Cs2Rb2KCuSb2 (space group R-3m), +1% biaxial strain in the (10-10) plane
functional: MACE-MPA-0 (machine-learned potential)
energy relative to the unstrained structure: 0.595 meV/atom
average in-plane stress (tensile positive): 0.226 GPa

Mg2SnSiN4 (space group I-4), -1.5% biaxial strain in the (001) plane
functional: PBEsol
energy relative to the unstrained structure: 2.617 meV/atom
average in-plane stress (tensile positive): -2.345 GPa

IF5 (space group Cmc21, orthorhombic), +2% equibiaxial strain in (001)
functional: r²SCAN+D3(BJ)
energy relative to the unstrained structure: -0.166 meV/atom
average in-plane stress (tensile positive): 0.496 GPa

TiZr3S4Se4 (space group P3m1, trigonal), +1% uniaxial strain parallel to [1-100]
functional: rev-vdW-DF2
energy relative to the unstrained structure: 0.760 meV/atom
tension-positive uniaxial stress: 1.146 GPa